First-principles data

gaseous (allyl)(cyclopentadienyl)palladium (PdCp(allyl)), Pd atom (bonded to 8 C), isolated molecule by r²SCAN+rVV10 → minimum Pd–C bond length 2.06 Å, Pd-C bond length (max) 2.42 Å